Calculated properties

r2SCAN run on BaSrMgAg (F-43m) finished: DOS at E_F = 0.91 per eV per atom